Simulation summary

Calculations on TiIrSi (Pnma, orthorhombic) with DFT-HSE06 (remark: doubtful: the average over energy may be far from the value at the Fermi level itself, and can even change the other way) yield an electronic density of states near the Fermi level (within about 0.4 eV) of 0.488 states/eV per atom.

With DFT-HSE06, we obtain for Ba3SbClBr2 (P4/mmm) a calculated VBM–CBM gap of 1.6 eV.

With BEEF-vdW, we obtain for a neutral tin monovacancy (V_{Sn}) (next to 2 Au, 3 Cu, 1 In and 3 Sn) in Au2Cu3InSn6 (Cm, monoclinic) (vs. pure elements, 36 atoms/cell) (remark: doubtful: it includes the strain energy of another functional's geometry) a formation energy of -0.5 eV.

With DFT-HSE06, we obtain for In substituting for Cd in Yb2CdS4 (I41/amd) (1 in 4) an electronic density of states near the Fermi level (within about 0.4 eV) of 0.558 states/eV per atom.

With SevenNet-l3i5 (machine-learned potential), we obtain for ordered Na0.875Li0.125O (C2/m, monoclinic) a volume of 12 Å3/atom.

With HSEsol, we obtain for the (110) surface of B2CS (I-42d) (5.8 Å film) a valence band maximum below the vacuum level of 5.8 eV.

Calculations on B substituting for C in MnCO3 (P2/c) (1 in 6) with DFT-HSE06 (remark: not the ground state) yield a calculated width of the largest electronic gap close to EF of 1.981 eV, a calculated energy gap between occupied and unoccupied states of 1.337 eV, a net μ_spin per cell of 29 μB and a highest spin moment of any atom of 4.483 μB.

Calculations on a lutetium-for-calcium substitution (Lu_{Ca}) in Ca2Ru2O7 (Fd-3m, cubic) (1 of 8 replaced) with DFT-r2SCAN yield an electronic density of states near the Fermi level (within about 0.4 eV) of 0.584 states/eV per atom.

With DFT-r2SCAN, we obtain for the ordered Zr0.25Ti0.75N(100) surface (I4/mmm, tetragonal) (film 8.6 angstroms in thickness) an electronic density of states near the Fermi level (within about 0.2 eV) of 0.480 states/eV per atom.

With DFT-r2SCAN, we obtain for Na2SrCoO4 (I-4) a cell parameter a of 5.676 Å, a lattice parameter c of 6.580 Å, a volumetric mass density of 4.019 g/cm3, a nearest-neighbor distance averaged over all atoms of 2.009 Å and a minimum interatomic distance of 1.774 Å.

Calculations on thallium metaphosphate (P21/c, monoclinic) with N12 yield a calculated Eg (direct) of 4.261 eV.

With PBEsol+SOC, we obtain for the LiOsF6(10-10) surface (R-3, rhombohedral) (film 4.6 angstroms in thickness) (remark: doubtful: it includes the strain energy of another functional's geometry) a surface formation energy of 0.2 J/m^2.

With r2SCAN+D4, we obtain for a neutral K vacancy (10-fold site) in K3OBr (P4/mbm) (30-atom cell, from the pure elements) a formation energy of 2.0 eV.

With r2SCAN+D3(BJ), we obtain for an antimony-for-platinum substitution (Sb_{Pt}) in PtAg3 (Pm-3m, cubic) (1 of 8 replaced) a substitutional energy of 0.1 eV.

With HSE12s, we obtain for PtCo3Al4 (Im-3m, cubic) a calculated VBM–CBM gap of 0.0 eV.

Calculations on TaNb2MoAs8 (Pm, monoclinic) with DFT (LDA) (remark: doubtful: it includes the strain energy of another functional's geometry) yield a formation energy of -0.5 eV per atom.

Calculations on Ni3Ge (I4/mmm, tetragonal) with DFT-r2SCAN yield a volume of 11 Å3/atom.

With PET-OMat-S (machine-learned potential), we obtain for the CoCuSn2(10-10) surface (P-3m1, trigonal) (film 3.4 angstroms in thickness) a surface formation energy of 1.0 J/m^2.

With r2SCAN+D3(BJ), we obtain for a 2D slab of HgGaTeI (P3m1, trigonal) (2L) (remark: doubtful) an electron effective mass m* of 0.34 m₀.

Calculations on a silicon-for-gallium substitution (Si_{Ga}) (site 2 of 3) in In3Ga3As2Sb4 (Cm, monoclinic) (dopant: Si, 16.7%) with DFT-HSE06 yield a calculated energy gap between occupied and unoccupied states of 0.000 eV.

Calculations on the (110) surface of ZrTiPdIn (P4mm) (10.6 Å film) with rev-vdW-DF2 (remark: doubtful: it includes the strain energy of another functional's geometry) yield a surface formation energy of 1.5 J/m^2.

Calculations on a 2D slab of SnSSe (C2/m, monoclinic) (2L) with mTASK yield a valence band maximum below the vacuum level of 6.5 eV.

With r2SCAN+SOC, we obtain for the Pd2Sn3(0001) surface (P63/mmc, hexagonal) (film 19.5 angstroms in thickness) a workfunction of 4.0 eV.

Calculations on the Ti2VO6(100) surface (Pnnm, orthorhombic) (film 7.0 angstroms in thickness) with DFT-r2SCAN yield a surface formation energy of 1.0 J/m^2.

With DFT-r2SCAN, we obtain for Ti4Co (I4/m, tetragonal) a cell parameter a of 7.082 Å, a lattice parameter c of 3.050 Å, a volumetric mass density of 5.436 g/cm3, a nearest-neighbor distance averaged over all atoms of 2.570 Å and a minimum interatomic distance of 2.570 Å.

Calculations on a lead-for-lithium substitution (Pb_{Li}) (site 1 of 2) in wurtz-kesterite Li2ZnSnSe4 (1 of 8 replaced) with DFT-PBEsol (remark: doubtful) yield a net μ_spin per cell of 0.287 μB and a highest spin moment of any atom of 0.042 μB.

Calculations on ScHfAg (Pnma, orthorhombic) with DFT-PBEsol yield a volume of 20 Å3/atom.

Calculations on the ZrVSb(001) surface (I4/mmm, tetragonal) (film 14.3 angstroms in thickness) with DFT-PBEsol yield an electronic density of states near the Fermi level (within about 0.2 eV) of 0.761 states/eV per atom.

Calculations on the ZnAlSbTe(11-20) surface (R3m, rhombohedral) (film 6.5 angstroms in thickness) with HSE12 yield a valence band maximum below the vacuum level of 5.7 eV.

With DFT-HSE06, we obtain for the Ti2NAs(11-20) surface (R3m, rhombohedral) (film 7.8 angstroms in thickness) (remark: doubtful: it includes the strain energy of another functional's geometry) a surface formation energy of 1.8 J/m^2.

Calculations on a hafnium-for-lutetium substitution (Hf_{Lu}) in LuPdSn (P31m, trigonal) (1 of 9 replaced) with DFT (LDA) yield an electronic density of states near the Fermi level (within about 0.4 eV) of 0.375 states/eV per atom.

With HISS, we obtain for a tellurium-for-sulfur substitution (Te_{S}) (site 2 of 3) in AgCu2PS4 (Pmn21, orthorhombic) (1 of 16 replaced) a calculated width of the largest electronic gap close to EF of 2.944 eV and a calculated energy gap between occupied and unoccupied states of 2.944 eV.